formula & case & functional & remark & defect-induced initial-state Mo 3d core-level shift for one atom 3.2 Å from the defect center [eV] & defect-induced initial-state O 1s core-level shift for one atom 3.3 Å from the defect center [eV] & defect-induced initial-state Si 2p core-level shift for one atom 3.4 Å from the defect center [eV] & initial-state contribution to the defect-induced O 1s binding-energy shift ΔE$_{B}$, averaged over 2 atoms at a distance of 3.6 Å from the defect center [eV] & defect-induced initial-state Mo 3d core-level shift for one atom 3.6 Å from the defect center [eV] & defect-induced initial-state O 1s core-level shift for one atom 3.7 Å from the defect center [eV] \\
\hline
Mo(110)/a-SiO$_{2}$/Mo(110) stack with 1.8 extra O atoms per nm² & Mg on Si's site (3.2 Å into the amorphous SiO2 from the electrode's outer plane; nearest its centre are Mg at 0.0 Å, O at 1.8 Å and O at 2.0 Å) in a stack & PBEsol on r2SCAN geometries & atoms' shifts narrowly missed their lab check; one small model of the interface; the stack has a lower, rebuilt form; includes a wider rearrangement of the stack & 0.01 & -0.15 & 0.10 & 0.10 & 0.24 & 0.25 \\